DFT results

Crystal & Space group & Case & Theory & Remark & Average electron effective mass [m_e] \\
\hline
LaLuAl$_2$O$_6$ & P$\bar{3}$m1 & +2.25% biaxial strain in the (11-20) plane, other dimensions held & PBE & - & 0.37 \\
GaBN$_2$ & P$\bar{6}$m2 & - & r2SCAN+rVV10 & - & 0.77 \\
InGaAlP$_3$ & P3m1 & +1.2% shear strain between [1-100] and [0001] & GLLB-SC & - & 0.14 \\
Na2GeO3 & Cmc21 & +3% biaxial strain in the (001) plane, other dimensions held & PBEsol & - & 0.42 \\
ordered W$_{0.5}$Mo$_{0.5}$S$_2$ & - & nanosheet, +0.75% uniaxial strain in its plane, at right angles to a shortest lattice vector & PBEsol & - & 0.40 \\
Y$_2$InGaO$_6$ & P$\bar{6}$m2 & -1% biaxial strain in the (0001) plane & PBEsol & - & 0.37 \\
Ga7AlP8 & P-4m2 & +1.2% biaxial strain in the (001) plane & r2SCAN+D3(BJ) & - & 0.33 \\
ScNbO4 & P-4m2 & at 8 GPa & PBE & doubtful & 0.63 \\